Calculated properties

Task: estimate the r²SCAN result for Ta3C [C2/m] (partner: MgO(001), face: (1 0 0)).
Answer: r²SCAN work of adhesion Wad with MgO(001) 1.58 J m⁻²

Task: estimate the r²SCAN result for tetragonal BeNb2 [I4/mcm] (partner: MgO(001)).
Answer: r²SCAN work of adhesion Wad with MgO(001) 1.41 J m⁻² and W_adh/(2γ_film) on MgO(001) calculated with r²SCAN 0.25